Calculated properties

vdW-DF-C09 run on AlZn2Pt3 (Cmmm) finished: calculated band gap = 0.00 eV
r²SCAN run on SrClBr (R-3m), (11-20) plane strained biaxially by +1% finished: calculated direct band gap = 5.440 eV
HSE06+D3(BJ) run on InClBr2 (P1) finished: mean atomic volume = 28.9 A^3/atom
PET-OMAD-S (machine-learned potential) run on VNb2Ti2N5 (P3m1) finished: softest optical mode frequency at q = 0 (negative if unstable) = 101.3 cm^-1
LDA run on ordered Hf1.5Zr0.5CN (P4/mmm) finished: density of states within about 0.2 eV of the Fermi energy = 0.215 states/eV per atom
GGA-PBEsol run on SrPt3Cu2 (P6/mmm) finished: single-crystal elastic constant C44 = 64.55 GPa, free-carrier plasma energy averaged over all directions = 3.844 eV, ωp (basal plane) = 3.764 eV, ħω_p,c = 3.999 eV, ⟨ρλ⟩ (orientational average) = 16.97 10⁻¹⁶ Ω m², ρλ perpendicular to the c-axis = 16.91 10⁻¹⁶ Ω m²
GGA-PBEsol run on Dion–Jacobson phase Nb3Sr2CsO10 finished: softest optical mode frequency at q = 0 (negative if unstable) = -70.03 cm^-1, average ε∞ = 4.699, isotropically averaged refractive index n(λ → ∞) = 2.168, optical anisotropy Δn (ne − no) = -0.165
r²SCAN run on CdB (R-3m), fixed MgB cell finished: density of states within about 0.2 eV of the Fermi energy = 0.234 states/eV per atom, mean Fermi velocity ⟨vF⟩ = 9.979 10⁵ m/s, free-carrier plasma energy averaged over all directions = 8.223 eV, ωp (basal plane) = 8.350 eV, ħω_p,c = 7.963 eV, ⟨ρλ⟩ (orientational average) = 9.484 10⁻¹⁶ Ω m²